DFT results

* ScNb2Si2 (space group P4/mbm, no. 127), (100) face, 6.9 Å thin film: PBEsol DOS near EF (about ±0.2 eV) 0.979 states/eV per atom
* Ti5CN4 (space group I4/mmm, no. 139), (001) face, 10.6 Å thin film: HSE06 DOS near EF (about ±0.2 eV) 0.393 states/eV per atom
* MgYAuCu (space group F-43m), (110) surface, 4.7 Å film: r²SCAN+D3(BJ) DOS near EF (about ±0.2 eV) 0.904 states/eV per atom
* NiSnBi (space group R-3m, no. 166): PBEsol DOS near EF (about ±0.2 eV) 0.374 states/eV per atom, polycrystalline shear modulus in the Voigt-Reuss-Hill approximation 20.23 GPa, E_Hill 54.72 GPa, elastic stiffness coefficient c11 118.4 GPa, elastic stiffness coefficient c12 51.72 GPa, elastic stiffness coefficient c13 46.86 GPa
* Ca3Pd2 (space group P4/mbm, no. 127): HSE06 DOS near EF (about ±0.2 eV) 0.344 states/eV per atom
* VCrRuGa (space group F-43m, no. 216): rev-vdW-DF2 (remark: doubtful) DOS near EF (about ±0.2 eV) 0.761 states/eV per atom, Fermi velocity averaged over the Fermi surface 2.124 10⁵ m/s, degree of spin polarisation around EF -81.78 %, largest on-site spin moment 2.066 μ_B
* YScSn (space group P4/nmm, no. 129), (100) face, 10.9 Å thin film: PBEsol DOS near EF (about ±0.2 eV) 1.333 states/eV per atom
* Pd8SbP2 (space group C2/m), (100) surface, 3.5 Å film: PBEsol DOS near EF (about ±0.2 eV) 0.786 states/eV per atom